Computed values

[ωB97M-V/SMD//B3LYP-D4] the aqueous cleavage of the Si-N bond of Si(NHSiH3)(NH2)2-NHSiH3 (a cluster model of silicon nitride) by water (helped by H3PO4), 3 further explicit waters, etchant at 1 mol/L, associative path (remark: this method missed its lab check): G_rel of the 4th intermediate (adduct, 25 °C, separated reactants as reference) = -13.1 kJ mol⁻¹, Gibbs free energy of the fifth intermediate (adduct) relative to the separated reactants at 25 °C = -25.4 kJ mol⁻¹, Gibbs energy of the sixth activated complex (Si-N cleavage) minus the summed Gibbs energies of the isolated reactants at 25 °C = -17.2 kJ mol⁻¹, Gibbs energy ΔG of the post-reactive complex relative to the reactants at infinite separation (25 °C) = -71.8 kJ mol⁻¹
[rev-vdW-DF2] adsorbed CH2CCHC on Ni(111): nearest surface Ni distance from adsorbate C = 1.83 Å, longest C-C bond length in the adsorbate = 1.44 Å, d_C–H of the adsorbed species = 1.10 Å
[harmonic transition-state theory on optB88-vdW//rev-vdW-DF2] AlH2(Me-amd)* → AlH2* + Me-amd* over Ir(111), Me-amd: N,N'-dimethylacetamidinate (remark: the same calculation in rev-vdW-DF2 missed its lab check on barriers; a bond is so stretched that an adsorbate may be little more than its pieces): log10 of the forward rate constant in s⁻¹ at 200 °C = 2.7, log10 of the forward rate constant in s⁻¹ at 300 °C = 3.9, log10 of the forward rate constant in s⁻¹ at 400 °C = 4.8, 300 °C reverse rate constant per site at unit coverages, log10(k/s⁻¹) = 10.0
[rev-vdW-DF2] Mo(CH3C(CH2)(CH3)N) adsorbed on Si-terminated hexagonal MoSi2(10-11): net Bader charge of the adsorbate = -1.14 e, ΔΦ upon adsorption (1 adsorbate per 1.07 nm²) = -0.70 eV, highest harmonic vibrational frequency of the adsorbate = 3013 cm^-1